Simulation summary

r2SCAN+rVV10 gives the band of the bend of OH bonded to Ge (the lower in wavenumber of 2 such; one mode per cell) at the reacting site after the step Ge-O-H* + HfCl4 → Ge-O-HfCl3* + HCl (earlier: GeCl4 binds at O-H and loses Cl as HCl, then H2O replaces the grafted group's Cl with OH, releasing HCl (three times)) on OH-terminated α-cristobalite SiO2(101) with 4.9 single Si-OH groups per nm² (cell area 1.6 nm²) (remark: not checked against measurements; the product may have lower forms) an IR intensity per cell with the field normal to the surface of 0.4 km/mol.